When the dissociation of SiH2OCH(CH2N(CH3)2)(CH3)* into dmap* and SiH2* on the Ni-terminated δ-Ni2Si(100) surface (axes b < a < c) (dmap: 1-dimethylamino-2-propoxide) is calculated with harmonic transition-state theory on rev-vdW-DF2 (remark: this method missed its lab check on barriers; a much lower path may exist), the log10 of the forward rate constant in s⁻¹ (200 °C) is 1.2, the log10 of the forward rate constant in s⁻¹ (300 °C) is 3.2, the log10 of the forward rate constant in s⁻¹ (400 °C) is 4.6 and the log10 of the backward rate constant in s⁻¹ (300 °C, per site at unit coverages) is 6.8. When SiClI/C49-TiSi2(021) (Si-terminated, a < c < b) is calculated with rev-vdW-DF2, the net Bader charge on the adsorbate is -0.18 e, the work function change on adsorption (one adsorbate per 1.36 nm²) is 0.09 eV and the highest harmonic wavenumber of the adsorbate is 481 cm-1. We ran binary-encounter-Bethe (BEB) theory on Hartree-Fock orbitals with an ωB97M-V threshold on gaseous YCl2(OEt) (name: dichloro(ethoxo)yttrium) (remark: not checked against measurements; Hartree-Fock's electronic state may differ from DFT's) and found that its electron-impact ionization rate coefficient (Maxwellian electrons, kT = 2 eV) is 2.9e-16 m³/s, its electron-impact ionization rate coefficient (Maxwellian electrons, kT = 3 eV) is 2.8e-15 m³/s, its electron-impact ionization rate coefficient (Maxwellian electrons, kT = 5 eV) is 2.1e-14 m³/s and its electron-impact ionization rate coefficient (Maxwellian electrons, kT = 10 eV) is 1.1e-13 m³/s. When a short-circuited TiN(111)/Hf0.5Zr0.5O2(001)/TiN(111) capacitor with a polar Pca2_1 film and Ti-terminated electrodes (8 cation planes thick, ordered alloy, rock-salt TiN strained to fit the film, abrupt single-domain model, polarization counted from cubic fluorite, with 1/2 N added for each outermost cation at its top interface, polarized toward the top interface) is calculated with r2SCAN+rVV10 (remark: not checked against measurements; a band edge is near the Fermi level in r2SCAN+rVV10, so carriers may spill into the film), the out-of-plane electric field in the film (negative if it opposes the polarization) is -3.0 MV/cm.